Calculated properties

With r2SCAN, we obtain for a near-interfacial V_O center in the SiO₂ (amorphous)/β-Ga₂O₃(010) stack (5.3 Å into the β-Ga2O3 from interface 1, at a site bonded to 3 Ga, Fermi level at the VBM of β-Ga2O3, against O2 molecules) (remark: one site in one model; not checked against measurements) a formation energy (charge +2) of 0.83 eV, a formation energy (charge +1) of 3.08 eV and a formation energy (charge 0) of 4.79 eV. Calculations on the point defect Mg_Al in rhombohedral lanthanum aluminate [No. 167] (spin state with total moment 3 μB for defect charge +2 and 2 μB for defect charge +1) with HISS (remark: such values missed their lab check) yield a vertical emission energy if radiative (electron capture at charge +2) of 4.11 eV and a vertical photoionization energy (hole release from charge +2) of 2.04 eV. Calculations on a surface O atom (bonded to 3 Al; 2.5 Å below the adsorbate-free surface's top heavy atom) beside intact adsorbed HfCl4 on hydroxyl-terminated alpha-Al₂O₃(0001) with 5.1 terminal and 5.1 bridging OH groups per square nanometer (0.73 nm⁻² coverage) with HSE06 ΔSCF on r2SCAN+rVV10 geometries (remark: its lab check passed, but had no case like this; a bond of the surface opens) yield a core-level O 1s binding energy (from the vacuum level of the adsorbate-free surface, calibrated to one measured line) of 535.85 eV and a core-level O 1s binding-energy shift (relative to the substrate's own line) of -0.64 eV. With r2SCAN, we obtain for Ir migration by the vacancy mechanism in NbN [P-6m2] (on N's site, paired with a vacancy of N, rich limits set by the pure elements or spontaneous vacancies, ignoring other compounds) (remark: this method missed its lab check; diffusion in real samples may be far faster) an activation energy of diffusion with equilibrium vacancies (Nb-rich) of 4.39 eV and an activation energy of diffusion with equilibrium vacancies (N-rich) of 7.05 eV. With PBEsol, we obtain for ZnTe [F-43m] (in tension along [111], other stresses relaxed) (remark: the same calculation in r2SCAN missed its lab check) an ideal tensile strength (first peak of the true stress) of 8.24 GPa. With rev-vdW-DF2, we obtain for MoF₆* dissociation to MoF₅* + F* on the (112) face of Si-terminated tetragonal MoSi₂ carrying 6.5 CH₃ per nm² (simulation cell of 1.24 nm² in the surface plane) (remark: this method missed its lab check on clean surfaces' barriers; the layer has a lower arrangement that the search missed; the saddle has no imaginary mode on a rigid slab; the surface itself rearranges; the layer rearranges into a higher form than its reference, and a lower one may exist; may include a further rebuilding of the surface; any barrier to entering the layer is left out; the saddle is mainly another motion than the bond's breaking) an energy of the transition state relative to the gas-phase reactant of -0.34 eV. Calculations on an O atom (bonded to 1 In, 1 Ga and 2 Zn; 3.21 Å from the defect) at an O vacancy with one H 4.3 Å away (charge +1; as H on metal; the missing O was bonded to 3 Ga and 1 Zn; the metals nearest to the vacant site are Ga at 2.1 Å, Zn at 2.2 Å, Ga at 2.4 Å, Ga at 2.5 Å and Ga at 3.1 Å) in low-density a-InGaZnO₄ (ρ = 5.53 g/cm³) with LAK on r2SCAN geometries (remark: such values missed their lab check; a learned potential made the glass; the structure isn't a minimum in HSE06) yield a quadrupole coupling C_Q of ¹⁷O of 2.00 MHz. With ωB97M-V/SMD//B3LYP-D4, we obtain for the aqueous cleavage of the Zn-O bond of Zn(OH)(H2O)2-OZn(OH)(H2O)2 (a cluster model of an oxide of In, Ga, Zn or Sn, such as IGZO or ITO) by NH2OH (by its O) (1 M etchant, 3 more waters treated explicitly, bond from the metal to the incoming group forms first) (remark: this method missed its lab check; includes the metal's uptake of water; the metal may hold too few waters; forms with a further bridge, which can be much lower, were left out) an electronic energy of the second transition state relative to the separated reactants (Zn-O breaks) of -54.1 kJ/mol and an electronic energy of the product complex relative to the separated reactants of -67.5 kJ/mol. With RPBE//rev-vdW-DF2, we obtain for the reaction CHOH* → CH* + OH* on Al-terminated D023-ZrAl3(110) (remark: not checked against measurements) a reaction energy (each species adsorbed separately) of -1.99 eV. Calculations on Si at the Ir(111)/bcc Ta(110) coincidence interface (solute coverage 1 atom per 0.77 nm², 6:5 coincidence cell, 19.5° rotation, Ta strained 0.8% and -1.3%) with RPBE (remark: the same calculation in r2SCAN missed its lab check; an idealized interface, with no sites tried inside the Ta; the conductor would break within itself first) yield a Rice-Wang change in the work of separation per solute atom (negative if embrittling) (solute on the Ir fracture surface) of -0.59 eV. Calculations on an O atom (bonded to 3 Al at 1.76 to 2.01 Å; 3.5 Å from the defect's centre; 3.5 Å into the amorphous Al2O3 from the electrode's outer plane) at La on Al's site (2.4 Å into the amorphous Al2O3 from the electrode's outer plane) in a stack of amorphous Al₂O₃ sandwiched between Mo(110) electrodes with 6.2 additional O atoms/nm² with r2SCAN (remark: one small model of the interface; the stack has a lower, rebuilt form) yield a Bader charge of O (ground state) of -1.73 e and a gain of electrons on the atom with a core hole (in the bands within about 1 eV of the Fermi level) of 0.00. Calculations on 6-atom Cu cluster on the clean buckled-dimer Si(100)-p(2×2) surface (lowest-energy isomer identified, without surface reaction) with PBEsol (remark: the same calculation in r2SCAN+rVV10 missed its lab check; may include a change of the surface itself; an atom lies within the surface; includes the cost of raising sunken adatoms to the surface; the intact adatom is only metastable; rests on an intact structure that is metastable against reacting with the surface; a cluster fell apart in this method) yield an energy to detach one atom as an isolated adatom of 0.55 eV. With PBEsol, we obtain for the band of the O-H stretch of OH bonded to two La (one mode per cell) at the reacting site after the step O-H* + MoO2Cl2 → O-MoO2Cl* + HCl on hydroxylated hexagonal La2O3(0001), with 10.0 OH per nm² (1.2 nm² cell) (remark: one of several forms of this termination; the product may have lower forms) a mean length of the stretching bonds of 0.971 Å. With r2SCAN, we obtain for one added atom of rhodium in niobium diboride (NbB₂) [No. 191] (on a B site, having kicked out the B atom) a magnetic moment of Rh of 0 μB, a relaxation volume of 23.0 Å³ and a shortest Rh-B distance of 1.99 Å. With ωB97M-V/SMD//B3LYP-D4, we obtain for H₃PO₄ attack on the Si–N bond of Si(SiH₃)₃–NHSiH₃ (SiRN cluster model) in water (3 additional explicit water molecules, 1 M etchant, direct pathway without adduct formation) (remark: this method missed its lab check) a Gibbs energy of the reactant complex relative to the separated reactants (25 °C) of 29.2 kJ/mol and a Gibbs energy of the product complex relative to the separated reactants (25 °C) of -22.7 kJ/mol. With binary-encounter-Bethe (BEB) theory on G0W0 levels//ωB97X-D3(BJ), we obtain for gaseous i-C3F7OCH3 (name: heptafluoroisopropyl methyl ether) (remark: not checked against measurements) an electron-impact ionization rate coefficient (Maxwellian electrons, kT = 2 eV) of 5.1e-17 m³/s, an electron-impact ionization rate coefficient (Maxwellian electrons, kT = 3 eV) of 7.6e-16 m³/s, an electron-impact ionization rate coefficient (Maxwellian electrons, kT = 5 eV) of 8.4e-15 m³/s and an electron-impact ionization rate coefficient (Maxwellian electrons, kT = 10 eV) of 6.7e-14 m³/s.